With r2SCAN+U, we obtain for Ba4Pu3O10 (C2/m) a sizes of spin moments (with spin-orbit coupling, Pu) of 3.37 μB. Calculations on K3MnO4 (P213) with r2SCAN+U yield a site moments (Mn) of 1.54 μB.